First-principles data

Hf₄SiN₃ (space group P6₃/mmc) was studied in r²SCAN, where its nearest-neighbour Hf–N distance equals 2.23 Å and its nearest-neighbour Hf–Si distance equals 2.75 Å.
Within r²SCAN, Bi4Pd6O19 (space group I23) is found to have a nearest-neighbour Pd–O distance of 1.95 Å and a nearest-neighbour Bi–O distance of 2.44 Å.
Within r²SCAN, Zn₂Pt₅Pd₂ (space group C2/m) is found to have a nearest-neighbour Pd–Zn distance of 2.66 Å, a nearest-neighbour Pt–Zn distance of 2.67 Å and a shortest Pt–Pt bond length of 2.72 Å.
Al₂Ba₅Ge₇ (space group C2/m) was studied in r²SCAN, where its nearest-neighbour Al–Ge distance equals 2.47 Å, its shortest Ge–Ge bond length equals 2.58 Å and its nearest-neighbour Ba–Ge distance equals 3.38 Å.